Simulation summary

r2SCAN+U run on tetragonal BrF7V3 [#131] finished: volume = 15.5 Å³ per atom
r2SCAN+rVV10 run on CrBi3As [Cc] finished: magnetic moment per atom = 0.00 μ_B/atom